Simulation summary

Calculations on a (10-10) slab of MgSc2SnO6 (space group P-3m1, #164) (5.8 Å film) with r2SCAN+D3(BJ)-ATM yield an IP of 5.8 eV.
Calculations on a (010) slab of Ga6P5Sb (space group Cm, #8) (17.6 Å film) with PBEsol yield an IP of 4.7 eV.
Calculations on a (100) slab of LuBiO3 (space group Pnma, #62) (12.2 Å film) with GAM yield an IP of 5.4 eV.
With PBEsol, we obtain for the (10-10) surface of Na3Ba3PBi2 (space group P-62m) (14.5 Å film) an IP of 2.9 eV.
With LDA, we obtain for a (110) slab of Cu2CdSiS2Te2 (space group Fmm2, #42) (14.4 Å film) an IP of 5.1 eV.
Calculations on the (11-20) surface of InAl3As3Sb (space group R3m) (10.4 Å film) with SCAN+rVV10 yield an IP of 5.2 eV.
Calculations on a (100) slab of MgZn2Te3 (space group I-4m2, #119) (4.4 Å film) with r2SCAN yield an IP of 5.8 eV.
With r2SCAN+rVV10, we obtain for a sheet of Pt2Se3Te (space group C2/m) (3 layers) an IP of 4.8 eV.
Calculations on a (0001) slab of CdO (space group P6_3/m, #176) (3.7 Å film) with PBEsol yield an IP of 6.1 eV.
Calculations on a sheet of AuI (space group C2/m, #12) (1 layer) with PBEsol+D3(BJ) yield an IP of 4.6 eV.
With r2SCAN, we obtain for a (11-20) film of SrAlSiH (about 8 Å thick, with F for the outermost H) an IP of 4.2 eV.
With HISS, we obtain for the (100) surface of CdHgS2 (space group P-4m2) (6.2 Å film) an IP of 6.5 eV.
Calculations on a (11-20) slab of K3Na3Bi2 (space group P3m1, #156) (8.4 Å film) with r2SCAN yield an IP of 2.7 eV.
With r2SCAN, we obtain for a sheet of InNbO3 (space group R-3) (4 layers) an IP of 4.2 eV.
With r2SCAN+D3(BJ), we obtain for a sheet of ZrBrCl (space group P2_1/m, #11) (2 layers) an IP of 4.6 eV.
Calculations on the (100) surface of In2AlAs3 (space group C2) (6.3 Å film) with HSE12 yield an IP of 5.6 eV.
With LAK, we obtain for a sheet of Sn2SSe3 (space group Cm, #8) (1 layer) (remark: doubtful) an IP of 6.4 eV.
With N12, we obtain for a (010) slab of cotunnite-type MnF2 (space group Pnma, #62) (10.5 Å film) (remark: not the ground state) an IP of 5.6 eV.
Calculations on a (001) slab of CdTe (space group Pnma, #62) (7.7 Å film) with LDA (remark: doubtful: the cells may differ in a second way, such as a distortion that only some of them made, so their differences needn't come from the stated change) yield an IP of 5.7 eV. Experiment gives CdTe (phase not stated) an ionisation energy of 5.78 eV (photothreshold).
Calculations on a (110) slab of CaY2Se4 (space group Imma, #74) (5.8 Å film) with HSEsol+SOC yield an IP of 5.9 eV.
With PBEsol, we obtain for a (100) slab of AgCuAl2S4 (space group I-42m, #121) (8.0 Å film) an IP of 5.9 eV.
Calculations on a (11-20) slab of HgZn2S3 (space group P3m1, #156) (7.8 Å film) with HISS yield an IP of 6.9 eV.
With r2SCAN, we obtain for a (100) slab of CaTl2I4 (space group C2/m, #12) (6.5 Å film) an IP of 6.0 eV.
Calculations on a (110) slab of MgTl2Cl4 (space group C2/m, #12) (10.8 Å film) with HSE06 yield an IP of 6.8 eV.
With HSE06, we obtain for a sheet of V2MnBr6 (space group C2/m, #12) (1 layer) (remark: not the ground state) an IP of 6.4 eV.
With HSE06, we obtain for a (100) slab of La2NBi (space group P4/nmm, #129) (4.8 Å film) an IP of 3.3 eV.
With HLE17, we obtain for a (010) slab of SrSiO3 (space group Pna2_1, #33) (16.9 Å film) an IP of 6.9 eV.
Calculations on a (11-20) slab of CdAlSbS (space group R3m, #160) (4.3 Å film) with N12 yield an IP of 5.2 eV.
Calculations on a (11-20) slab of YCuSi (space group P6_3/mmc, #194) (4.1 Å film) with r2SCAN+D3(BJ)-ATM yield an IP of 3.8 eV.
Calculations on a (001) film of CsAuTe (about 14 Å thick, with Na for the outermost Cs) with HSE06 yield an IP of 5.0 eV.
With LDA, we obtain for a sheet of Sb6S2Se2Te5 (space group C2/m, #12) (1 layer) an IP of 5.3 eV.
Calculations on a (100) slab of SrB2C2 (space group P4/mbm, #127) (8.1 Å film) with HSE06 yield an IP of 4.4 eV.